First-principles data

Compound; Space group; System; Theory; Remark; Binding energy to the dislocation (positive if they attract, Fermi level 0.49 eV above the valence band) [eV]; Binding energy to the dislocation (positive if they attract, Fermi level 1.72 eV above the valence band) [eV]
silicon carbide; F-43m; Si-site Sc at the 30° C-core Shockley partial, Burgers vector 1/6⟨112⟩, line along ⟨110⟩, glide plane (111), core structure: glide set, with its core atoms paired along the line, one defect per 12.3 Å of line; r²SCAN; this method missed its lab check in Si; 1.50; 1.23